DFT results

Crystal	Space group	Method	Result	expt.
Ge3HfO8	C2/m, no. 12	DFT (r2SCAN)	ρ 7.190 g/cm³; average distance from each atom to its closest neighbor 1.908 Å; lattice parameter a 8.971 Å; b-axis lattice constant 5.970 Å; cell length c 4.523 Å; lattice parameter β (conventional cell) 91.06 °	-
TiWAl2	Cmmm	DFT-PBEsol	ρ 7.773 g/cm³; average distance from each atom to its closest neighbor 2.732 Å; lattice parameter a 5.464 Å; b-axis lattice constant 8.177 Å; cell length c 2.732 Å; average distance from the W site to its 12 nearest neighbors 2.786 Å	-
NbTi2CN2	P3m1, no. 156	DFT-PBE	ρ 6.208 g/cm³; average distance from each atom to its closest neighbor 2.144 Å; lattice parameter a 3.064 Å; cell length c 7.521 Å; average distance from the Nb site to its 6 nearest neighbors 2.212 Å	-
KLaHfNbO6	F-43m	DFT-PBEsol	ρ 6.832 g/cm³; average distance from each atom to its closest neighbor 2.174 Å; lattice parameter a 8.094 Å; average distance from the Hf site to its 6 nearest neighbors 2.051 Å	-
Zr3NbN4	Imma	DFT (r2SCAN)	ρ 7.476 g/cm³; average distance from each atom to its closest neighbor 2.246 Å; lattice parameter a 4.542 Å; b-axis lattice constant 4.544 Å; cell length c 18.20 Å	-
B1 niobium carbide	-	DFT-PBE	ρ 7.736 g/cm³; average distance from each atom to its closest neighbor 2.241 Å; lattice parameter a 4.483 Å; average distance from the Nb site to its 6 nearest neighbors 2.241 Å	density 7.82 g/cm³ (face-centred cubic), a = 4.469 Å (NaCl type, 293 K)
SnGe	P63/mmc	DFT (LDA)	ρ 6.914 g/cm³; average distance from each atom to its closest neighbor 2.849 Å; lattice parameter a 3.895 Å; cell length c 6.993 Å; minimum distance from Sn to any other atom 2.849 Å	-
Hf2SrBaO6	P4/mmm, no. 123	DFT-PBE	ρ 7.787 g/cm³; average distance from each atom to its closest neighbor 2.247 Å; lattice parameter a 4.166 Å; cell length c 8.331 Å; average distance from the Hf site to its 6 nearest neighbors 2.083 Å	-